DFT results

Q: What does RPBE//r2SCAN+rVV10 give for (0001)-oriented GaN with OH (θ = 0.75) and H2O (θ = 0.25) preadsorbed on separate top Ga atoms, plus HCl adsorbed at an areal density of 7.6 × 10¹⁴ cm⁻² (1.05 nm² supercell) (remark: a rebuilt layer, which a real surface needn't reach; the polar slab has an unscreened field; the starting surface has a lower form)?
A: The E_vac(modified) − E_vac(unmodified), each relative to the potential deep in the slab is 1.36 eV.

Q: What does r2SCAN meta-GGA give for P42/nmc tetragonal ZrO2:N (3.12% of anion sites) with charge-compensating V_O (1.56% of O sites) (unstrained Zr32O61N2 supercell) (remark: not checked against measurements)?
A: The calculated VBM–CBM gap (counting any defect levels) is 4.00 eV.

Task: estimate the r2SCAN meta-GGA result for interstitial N in α-Ga2O3 [R-3c].
Answer: Bader charge of the N atom in charge state +5 0.92 e, Bader charge of the N atom in charge state +3 0.39 e, Bader charge of the N atom in charge state +1 -0.20 e, Bader charge of the N atom in charge state 0 -0.63 e and Bader charge of the N atom in charge state -1 -0.94 e

Task: estimate the rev-vdW-DF2 result for cyclo[C(C(CH3)2)CHCHC(CH3)(O)CHCH](ads) → cyclo[C(C(CH2)(CH3))CHCHC(CH3)(O)CHCH](ads) + H(ads) on Ru(10-11) (remark: not checked against measurements).
Answer: reaction energy with each species adsorbed separately -0.52 eV

Q: What does rev-vdW-DF2//r2SCAN+rVV10 give for the reaction O-H* + O-Hf(NEtMe)3* → (O)2Hf(NEtMe)2* + HNEtMe (later ligand exchange; following O-H* + Hf(NEtMe)4 → O-Hf(NEtMe)3* + HNEtMe; the grafted Hf is bonded to two O of the surface) on hydroxylated monoclinic HfO2(-111) with 2.3 terminal and 2.3 bridging OH/nm² (1.31 nm² supercell) (remark: r2SCAN+rVV10 missed its lab check on barriers; a higher saddle may lie on the way)?
A: The forward reaction barrier, Ea,fwd is 1.03 eV, the backward barrier from the adsorbed products is 0.47 eV and the ΔE‡_overall, largest rise from any state to a subsequent one, desorption step included is 1.32 eV.

Q: What does r2SCAN on r2SCAN+rVV10 geometries give for a C atom (in C6H13S; bonded to 3 H and C) of reacted HexSH (split into C6H13S (on Mo) and H (on Mo)) on bare Mo(110) (coverage 0.89 per nm²) (remark: other products may be lower)?
A: The Bader charge on C in the ground state is -0.01 e, the Bader charge on C in the core-hole state, including the charge of the hole is -1.11 e and the number of electrons gained by the adsorbate on core-hole formation from Bader analysis, which overestimates the charge transfer is 0.37.

Q: What does LAK on r2SCAN geometries give for an O atom (neighbours Zn at 1.99 Å (which has 4 O), In at 2.10 Å (4 O), In at 2.13 Å (6 O), In at 2.54 Å (7 O); 3.53 Å from the defect) at an O vacancy (charge +1; the missing O was bonded to 3 In and 1 Ga; nearest metals In at 2.0 Å, In at 2.2 Å, In at 2.3 Å, Ga at 2.9 Å and Zn at 3.2 Å) in a-In–Ga–Zn–O with cation ratio In:Ga:Zn = 3:1:2 (remark: not checked against measurements; a learned potential made the glass; this form is never the stable one in HSE06)?
A: The isotropic component of the ¹⁷O hyperfine tensor is -44.8 MHz, the ¹⁷O hyperfine tensor eigenvalue closest to zero is -31.1 MHz, the oxygen-17 principal hyperfine parameter A of intermediate magnitude is -31.3 MHz and the largest-magnitude ¹⁷O A-tensor principal component is -72.2 MHz.

Task: estimate the rev-vdW-DF2//r2SCAN+rVV10 result for the reaction [C4H7O2]* + MoO2Cl2 → Cl* + [C4H7O2]MoO2Cl at a full inhibitor layer of butanoic acid (bound by nPrCOOH + OH* → C4H7O2* + H2O; 3.4 per nm²) on a-SiO2 with a surface OH coverage of 4.1 per nm² (surface cell area 1.45 nm²) (remark: not checked against measurements; one patch of a glass that a learned potential made; the slab has a lower form).
Answer: ETS relative to the separated reactants 1.19 eV, activation barrier from the adsorbed state 1.82 eV, reaction energy from the separated reactants to the adsorbed products -0.34 eV and net reaction energy with reactants and products at infinite separation 0.52 eV